Computed values

Task: estimate the r2SCAN+rVV10 result for Pt₂Te₃Se (space group C2/m, No. 12).
Answer: mean Bader charge (Pt) -0.31 e, mean Bader charge (Te) 0.28 e and mean Bader charge (Se) -0.21 e

Q: What does r2SCAN give for MgRh₂Al (space group Fm3̄m, No. 225)?
A: The mean Bader charge (Mg) is 1.60 e, the mean Bader charge (Rh) is -1.74 e and the mean Bader charge (Al) is 1.87 e.

Task: estimate the r2SCAN result for RbLa(SO₄)₂ (space group P2/c, No. 13).
Answer: mean Bader charge (Rb) 0.92 e, mean Bader charge (La) 2.33 e, mean Bader charge (S) 4.07 e and mean Bader charge (O) -1.42 e

Q: What does r2SCAN give for Li₂AgPtCl₈ (space group P1̄, No. 2)?
A: The mean Bader charge (Li) is 0.92 e, the mean Bader charge (Ag) is 0.84 e, the mean Bader charge (Pt) is 1.10 e and the mean Bader charge (Cl) is -0.47 e.